Al12Ca in I4/mmm, (001) facet
functional: r2SCAN
work function: 4.03 eV

Y2OsC2 in Pnma, (101) surface
functional: r²SCAN+rVV10
work function: 3.36 eV

In3Te2Se2 in C2/m, (31-1) facet
functional: r²SCAN+rVV10
work function: 4.70 eV

Pd5B in P21/c, (110) facet
functional: r2SCAN
work function: 4.73 eV

CsCl-type PdZr, (211) facet
functional: r2SCAN
work function: 3.53 eV

MgSc2N in P63/mmc, (10-10) facet
functional: r2SCAN
work function: 3.31 eV

TiZrSe4 in P2/m, (001) facet
functional: r²SCAN+rVV10
work function: 5.59 eV

PdS in R-3m, (0001) facet
functional: vdW-DF-cx
work function: 5.71 eV